First-principles data

At the AM05 level, the (100) D022-TiNi₃ surface (5.3 Å film) shows an E_vac − EF of 3.89 eV.
According to DFT (r2SCAN), substitutional Zr on the Hf site in cubic hafnium pyrovanadate (#205) (1 in 4) (remark: doubtful) has a substitutional energy of 0.23 eV.
At the DFT (r2SCAN) level, substitutional Ti on the Sc site (site 3 of 3) in Mg1 Sc5 Zn4 (#123) (1 in 20) (remark: doubtful) shows a net spin magnetisation per cell of 2.032 μB.
According to MS0, substitutional Al on the Pb site (6-fold site) in PbS (lead(II) sulfide) (#11) (1 in 16) has a theoretical widest DOS gap near the Fermi level EF of 1.051 eV and a theoretical energy of the lowest unoccupied state relative to the highest occupied state of 0.000 eV. In the lab, PbS (phase not stated) shows a band gap of 0.4 eV (298 K, depends on assumed effective masses, p-n junction measurements).
According to DFT (r2SCAN), the (101̄0) Fe1 Ge2 In3 Sc3 surface (#189) (6.1 Å film) (remark: doubtful: it includes the strain energy of another functional's geometry) has an E_surf of 0.92 J m⁻².
According to SCAN, Cs2 K2 Se1 Te1 (#74) (remark: doubtful: it includes the strain energy of another functional's geometry) has a ΔEf of -1.23 eV per atom.
According to PET-OMat-S+D3(BJ) (machine-learned potential), Bi6 S4 Se2 Te3 (#8) has an incompressibility of 27 GPa.
According to hybrid DFT (HSE06), a neutral Se vacancy defect (site 3 of 4) in Cd1 Hg4 S1 Se4 (#44) (30-atom cell) has a theoretical widest DOS gap near the Fermi level EF of 1.174 eV and a theoretical energy of the lowest unoccupied state relative to the highest occupied state of 1.174 eV.